First-principles data

Calculations on an ultrathin sheet of monoclinic Bi3SbTe6 in Pm (1 monolayer) with PBE+D3(BJ) yield an ionization energy of 5.23 eV.